DFT results

- Pt6SnZn (P4/mmm): PET-OMat-S (machine-learned potential) bulk elastic modulus 199 GPa
- Al2O6PbSn (R32): DFT (r2SCAN) (remark: doubtful: it includes the strain energy of another functional's geometry) ΔH_f -2.27 eV per atom
- Ge2O8SiSn (Cmmm): HSE06@PBE theoretical E_g 3.66 eV
- α-CsI3Pb, at 1 GPa: DFT (PBEsol) unit cell dimension a 6.159 Å, ρ 5.122 g/cm^3, average nearest-neighbor distance 3.335 Å, shortest I–neighbor distance in the first coordination shell 3.080 Å, maximum first-shell bond length around iodine 3.080 Å, change in cell volume -4.923 %; vs measured: CsI3Pb (cubic perovskite, Pm-3m) at ambient pressure: a = 6.289 Å